compound & symmetry & method & θ$_{D}$^el [K] \\
\hline
Pb2 S1 Se1 & P4/mmm & PET-OMat-S (machine-learned potential) & 194.9 \\
Al1 O3 Y1 & P3m1 & PBE+D3(BJ) & 432.8 \\